DFT results

At the DFT-r2SCAN level, Ga16Ni4Ho4H (Cm, monoclinic) (no spin) shows a ρ of 8.31 g/cm3 and a density of states at the Fermi level of 0.232 per eV per atom.
At the DFT-r2SCAN level, Co4Ti3Mg (R-3m, rhombohedral) shows a ρ of 6.34 g/cm3, a formation energy with respect to competing phases of 9 meV/atom, an atomisation energy per atom of 4.63 eV per atom and a density of states at the Fermi level of 0.33 per eV per atom.
According to DFT-r2SCAN, CuMg2GaS4 (I-42m) has a ρ of 3.13 g/cm3, a formation energy with respect to competing phases of 38 meV/atom and an atomisation energy per atom of 3.90 eV per atom.
According to DFT-r2SCAN, Ir5FeCa2B2 (P4/mbm, tetragonal) has a ρ of 13.40 g/cm3, a formation energy with respect to competing phases of 115 meV/atom, an atomisation energy per atom of 6.16 eV per atom and a density of states at the Fermi level of 0.26 per eV per atom.
According to r2SCAN+rVV10, In4Au2Yb (P21/m, monoclinic) has a ρ of 10.85 g/cm3, a formation energy with respect to competing phases of 4 meV/atom, an atomisation energy per atom of 3.41 eV per atom and a density of states at the Fermi level of 0.39 per eV per atom.
According to DFT-r2SCAN, SnTi2O6 (P-31m, trigonal) has a ρ of 5.33 g/cm3, a formation energy with respect to competing phases of 45 meV/atom and an atomisation energy per atom of 6.09 eV per atom.
At the DFT-r2SCAN level, h-MnTbO3 shows a ρ of 6.96 g/cm3 and a formation energy with respect to competing phases of 11 meV/atom.
At the DFT-r2SCAN level, HgZnO2 (C2/c) shows a ρ of 8.77 g/cm3, a formation energy with respect to competing phases of 55 meV/atom and an atomisation energy per atom of 2.87 eV per atom.
At the DFT-r2SCAN level, CeCuAgIn (F-43m) shows a ρ of 8.40 g/cm3, a formation energy with respect to competing phases of 63 meV/atom, an atomisation energy per atom of 3.58 eV per atom and a density of states at the Fermi level of 0.56 per eV per atom.
At the DFT-r2SCAN level, Cu2GeSe3 (Cc, monoclinic) shows a ρ of 5.61 g/cm3, a formation energy with respect to competing phases of 12 meV/atom and an atomisation energy per atom of 3.50 eV per atom. Experiment gives Cu2GeSe3 (tetragonal) a density of 5.57 g/cm³ (directly measured).
At the DFT-r2SCAN level, ZrCuKS3 (Cmcm, orthorhombic) shows a ρ of 3.71 g/cm3, a formation energy with respect to competing phases of -73 meV/atom and an atomisation energy per atom of 4.71 eV per atom.
According to DFT-r2SCAN, Ga16Fe31Ti16 (I-43m, cubic) (no spin) has a ρ of 7.82 g/cm3, an atomisation energy per atom of 4.34 eV per atom and a density of states at the Fermi level of 1.179 per eV per atom.
At the r2SCAN+U level, NiMnIn2O6 (P21/c) shows a ρ of 7.00 g/cm3 and a formation energy with respect to competing phases of 43 meV/atom.
According to DFT-r2SCAN, In2AlAs3 (I-4m2) has a ρ of 5.04 g/cm3, a formation energy with respect to competing phases of 15 meV/atom and an atomisation energy per atom of 3.29 eV per atom.
According to r2SCAN+rVV10, KBiSe2 (R-3m) has a ρ of 5.63 g/cm3, a formation energy with respect to competing phases of -66 meV/atom and an atomisation energy per atom of 3.15 eV per atom.
According to DFT-r2SCAN, Co2NdGe2 (I4/mmm, tetragonal) has a ρ of 8.12 g/cm3, a formation energy with respect to competing phases of -36 meV/atom and a density of states at the Fermi level of 0.55 per eV per atom.
At the DFT-r2SCAN level, WTaAgO6 (Ima2, orthorhombic) shows a ρ of 6.79 g/cm3, a formation energy with respect to competing phases of 39 meV/atom and an atomisation energy per atom of 6.22 eV per atom.
According to DFT-r2SCAN, Ta15OsAg16O48 (R-3, rhombohedral) has a ρ of 9.28 g/cm3, a formation energy with respect to competing phases of 13 meV/atom, an atomisation energy per atom of 6.01 eV per atom and a density of states at the Fermi level of 0.00 per eV per atom.
According to DFT-r2SCAN, ZnMn3O7 (R-3) has a ρ of 4.86 g/cm3, a formation energy with respect to competing phases of 27 meV/atom and an atomisation energy per atom of 4.76 eV per atom.
At the r2SCAN+rVV10 level, TaGaO3 (R-3, rhombohedral) shows a ρ of 6.28 g/cm3, a formation energy with respect to competing phases of 211 meV/atom and an atomisation energy per atom of 6.30 eV per atom.
At the DFT-r2SCAN level, GaZr4C3 (P63/mmc, hexagonal) shows a ρ of 6.48 g/cm3, a formation energy with respect to competing phases of -3 meV/atom, an atomisation energy per atom of 7.00 eV per atom and a density of states at the Fermi level of 0.18 per eV per atom.
At the DFT-r2SCAN level, Co4Mn (I4/m, tetragonal) shows a ρ of 8.43 g/cm3, a formation energy with respect to competing phases of 106 meV/atom, an atomisation energy per atom of 4.41 eV per atom and a density of states at the Fermi level of 0.67 per eV per atom.
According to DFT-r2SCAN, Y35ScMo6O72 (P1) has a ρ of 5.30 g/cm3, a formation energy with respect to competing phases of 3 meV/atom and an atomisation energy per atom of 6.95 eV per atom.
According to r2SCAN+U, FeCu5O8 (F-43m, cubic) has a ρ of 5.93 g/cm3 and a formation energy with respect to competing phases of 11 meV/atom.
According to DFT-r2SCAN, Mg2BaN2 (P-3m1, trigonal) (no spin) has a ρ of 4.52 g/cm3 and an atomisation energy per atom of 3.75 eV per atom.
According to DFT-r2SCAN, InZn3AgS5 (P1, triclinic) has a ρ of 4.48 g/cm3, a formation energy with respect to competing phases of 15 meV/atom and an atomisation energy per atom of 3.25 eV per atom.
According to r2SCAN+rVV10, hexagonal HfB2 (no spin) has a ρ of 11.27 g/cm3, an atomisation energy per atom of 7.53 eV per atom and a density of states at the Fermi level of 0.088 per eV per atom. In the lab, HfB2 (P6/mmm) shows a density of 11.01 g/cm³ and a cohesive energy of 494 kcal/mol (derived from the formation enthalpy).
At the DFT-r2SCAN level, GaRhHf (P-62m, hexagonal) shows a ρ of 11.77 g/cm3, a formation energy with respect to competing phases of -19 meV/atom, an atomisation energy per atom of 5.75 eV per atom and a density of states at the Fermi level of 0.70 per eV per atom.
According to DFT-r2SCAN, tetragonal Cu3AsS4 has a ρ of 4.51 g/cm3, a formation energy with respect to competing phases of 22 meV/atom, an atomisation energy per atom of 3.58 eV per atom and a density of states at the Fermi level of 0.03 per eV per atom. In experiments on it, the density is 4.38 g/cm³ (luzonite).
At the DFT-r2SCAN level, AlB2-type NbB2 shows a ρ of 6.87 g/cm3, a formation energy with respect to competing phases of 1 meV/atom and a density of states at the Fermi level of 0.33 per eV per atom. Experiment gives NbB2 (P6/mmm) a density of 6.9 g/cm³.
At the r2SCAN+rVV10 level, Sc2Ba3O6 (I4/mmm, tetragonal) shows a ρ of 5.45 g/cm3, a formation energy with respect to competing phases of -6 meV/atom and an atomisation energy per atom of 6.32 eV per atom.
According to r2SCAN+rVV10, Ca2OSe (P4/nmm, tetragonal) has a ρ of 3.57 g/cm3, a formation energy with respect to competing phases of 78 meV/atom and an atomisation energy per atom of 5.23 eV per atom.